Calculated properties

DFT (PBEsol) gives rhombohedral Sr4MgSe5 [R-3m] a lowest optical phonon at the zone centre (negative if imaginary) of 48.29 cm⁻¹, a mean electronic relative permittivity of 5.734, a mean lattice thermal conductivity at 300 K of 3.423 W/(m K), a lattice thermal conductivity across the c axis at 300 K of 3.144 W/(m K), a lattice thermal conductivity along the c axis at 300 K of 3.981 W/(m K) and a mean lattice thermal conductivity at 300 K with a single isotope of each element of 3.489 W/(m K).
DFT (r2SCAN) predicts that hexagonal SrAlSn [P-6m2] has a lowest optical phonon at the zone centre (negative if imaginary) of -28.91 cm⁻¹.
DFT (r2SCAN) predicts that cubic LaNbO4 [F-43m] has a lowest optical phonon at the zone centre (negative if imaginary) of 43.02 cm⁻¹, a mean electronic relative permittivity of 2.253, a long-wavelength refractive index (mean over directions) of 1.501 and a birefringence (extraordinary less ordinary index) of 0.000. Experiment gives LaNbO4 (C2/c) a refractive index of 2.105 (at 589 nm, middle principal value).
DFT (PBEsol) gives InGa4As4Sb [Imm2] a lowest optical phonon at the zone centre (negative if imaginary) of 45.93 cm⁻¹, a mean lattice thermal conductivity at 300 K of 15.46 W/(m K) and a mean lattice thermal conductivity at 300 K with a single isotope of each element of 15.62 W/(m K).
PET-MAD-S 1.6 (machine-learned potential) predicts that tetragonal YPt3P [P4mm] (-3% biaxial strain in the (001) plane) has a lowest optical phonon at the zone centre (negative if imaginary) of 78.87 cm⁻¹.
rev-vdW-DF2 predicts that rhombohedral AlSiTe [R-3m] has a lowest optical phonon at the zone centre (negative if imaginary) of 43.74 cm⁻¹, a mean lattice thermal conductivity at 300 K of 17.61 W/(m K), a lattice thermal conductivity across the c axis at 300 K of 25.27 W/(m K) and a mean lattice thermal conductivity at 300 K with a single isotope of each element of 19.49 W/(m K).
SevenNet-0 (machine-learned potential) gives rhombohedral Mg4LiAg2 [R-3m] a lowest optical phonon at the zone centre (negative if imaginary) of 52.24 cm⁻¹.
PET-OMat-S (machine-learned potential) predicts that trigonal PbGe5 [P3m1] (remark: metallic, and in good metals electrons carry most of the heat; the lattice part leaves out scattering by electrons, so may be too high) has a lowest optical phonon at the zone centre (negative if imaginary) of 35.57 cm⁻¹, a mean lattice thermal conductivity at 300 K of 7.049 W/(m K), a lattice thermal conductivity across the c axis at 300 K of 8.448 W/(m K), a lattice thermal conductivity along the c axis at 300 K of 4.250 W/(m K) and a mean lattice thermal conductivity at 300 K with a single isotope of each element of 7.424 W/(m K).
DFT (PBEsol) gives rhombohedral Co2NiCu3Sn6 [R-3] (at 4 GPa) a lowest optical phonon at the zone centre (negative if imaginary) of 82.48 cm⁻¹.
PET-OMat-S (machine-learned potential) gives ferroelectric NaNO2 (at 5 GPa) a lowest optical phonon at the zone centre (negative if imaginary) of 157.4 cm⁻¹.
rev-vdW-DF2 predicts that cubic Au3VTe4 [P-43m] has a lowest optical phonon at the zone centre (negative if imaginary) of 36.65 cm⁻¹.
DFT (PBEsol) gives InGaY2N4 [R3m] (+2.4% uniaxial strain along [11-20]) a lowest optical phonon at the zone centre (negative if imaginary) of 38.73 cm⁻¹.